gaseous FeCpEt(CO)⁺ (doublet, cation of: carbonyl(cyclopentadienyl)(ethyl)iron) was studied in B2GP-PLYP-D3(BJ)//ωB97X-D3(BJ) (remark: spin-contaminated), where its E_elec(S = 3/2) − E_elec(S = 1/2) equals 0.73 eV.
the reaction Al(N(CH3)2)(CH3)2* → Al(N(CH3)2)(CH3)* + CH3* on Mo(321) was studied in rev-vdW-DF2 (remark: this method missed its lab check), where its E_a from the adsorbed reactant equals 0.06 eV and its apparent activation energy relative to the gas-phase reactant equals -2.96 eV.
Within PBE0-D3(BJ), the gas-phase reaction WF5Cl → WF4Cl + F is found to have an enthalpy of bond dissociation at 298 K of 442.9 kJ/mol and a reaction entropy change at 298 K, 1 bar of 156 J/(mol K).
The reaction [C6H4N3]* + HfCp(NMe2)3 → NMe2* + [C6H4N3]Hf(C5H5)(NMe2)2 (HfCp(NMe2)3 = (cyclopentadienyl)tris(dimethylamido)hafnium) at a full inhibitor layer of benzotriazole (bound by benzotriazole + OH* → C6H4N3* + H2O; 2.1 per nm²) on amorphous SiO2 surface with an OH density of 4.1 nm⁻² (1.45 nm² cell) was studied in ωB97M-V//r2SCAN+rVV10 (remark: not checked against measurements; one patch of a glass that a learned potential made; the separated products may be too high; the slab has a lower form), where its ΔE_r for non-interacting reactants going to non-interacting products equals -0.53 eV.
An In atom (neighbours O at 2.13, 2.16, 2.17 and 2.17 Å; nearest metal Ga at 3.03 Å; 2.0 Å from the defect) with the most spin in its sphere at an O vacancy (charge +1; the missing O was bonded to 2 In and 2 Zn; nearest metals In at 2.0 Å, Zn at 2.1 Å, Zn at 2.3 Å, In at 2.8 Å and Zn at 3.2 Å) in amorphous In-Ga-Zn-O (In:Ga:Zn = 1:3:2) was studied in HSE06 on r2SCAN geometries (remark: a learned potential made the glass; this form is never the stable one in HSE06), where its site-projected s spin magnetisation (PAW sphere) equals 0.133 electrons, its atomic p spin population (PAW sphere) equals 0.069 electrons and its d component of the site-projected spin magnetisation (PAW sphere) equals 0.010 electrons.
IrO(hfac)/Ir(111) (hfac: hexafluoroacetylacetonate) was studied in RPBE//rev-vdW-DF2 (remark: the same calculation in rev-vdW-DF2 missed its lab check), where its energy of formation from Ir(s), H2O(g), CH4(g), HF(g) and H2(g) equals 14.34 eV.
[Pt(OH)(H2O)3]⁺(aq) = [Pt(OH)2(H2O)2](aq) + H⁺(aq) was studied in PBE0-D3(BJ)/SMD//B3LYP-D4 with 12 explicit outer waters (remark: the same calculation in ωB97M-V/SMD missed its lab check; the method's mean absolute error on like measurements is 2.2 log units), where its negative base-10 logarithm of the acid dissociation constant at 25 °C equals 4.3.
Within ωB97M-V without VV10//ωB97X-D3(BJ), gaseous BiF3 (name: bismuth trifluoride) (remark: not checked against measurements) is found to have an average static electronic dipole polarizability of 5.77 Å3.
Mg on Al's site in alpha-Al2O3 [R-3c] was studied in hybrid DFT (HSE06) (remark: a lower state may be missing; the carriers may be the host's own; a charge may not be stable; the host's gap may be too narrow; not checked against measurements), where its (+/0) level relative to the valence band maximum equals 0.43 eV and its (+/0) level's depth below the conduction band minimum equals 7.68 eV.
Within r2SCAN+rVV10, H2S on the bare In0.5Ga0.5As(110) surface (coverage 0.69 per nm², intact) (remark: the alloy is an ordered stand-in) is found to have an energy cost of deforming the surface to its adsorbed geometry of 0.15 eV, an E_def(adsorbate) of 0.02 eV, an interaction energy of adsorbate and substrate frozen in their adsorbed geometries of -0.99 eV, an E_c^nl contribution to E_ads of -0.16 eV, a change in vibrational zero-point energy (ZPE) due to adsorption of 0.06 eV and a maximum harmonic frequency of the adsorbate of 2457 1/cm.
Within DFT (r2SCAN), carbon-site tantalum (TaC) in 4H-SiC (4H polytype, quasi-cubic (k) C site, charge +1, Ta relaxed off the site) is found to have a tantalum–silicon separation (3 closest Si atoms neighbouring Ta or its initial position) of 2.29 Å, a Ta–Si stretching force constant for the 3 nearest Si atoms among the neighbors of Ta and of its initial site of 20.0 eV/Å², a shortest Ta–C distance among the neighbors of Ta and of its initial site of 2.38 Å, a radial force constant for the shortest Ta–C contact (counting C atoms neighbouring Ta or its unrelaxed site) of 5.7 eV/Å², a d(Ta–C) for the 2nd–3rd closest C neighboring Ta or its starting site of 2.39 Å and a Ta–C bond-stretching force constant k (2nd–3rd closest C among the neighbours of Ta and of its original site) of 5.0 eV/Å².
Within DD-PBE0 on r2SCAN geometries, an extra Ni atom in amorphous Al2O3 (charge 0, mean over cells) (remark: not checked against measurements; a learned potential made the glass; an electronic state is unsure) is found to have an energy barrier to migrate 10 Å from the most stable site of 2.05 eV.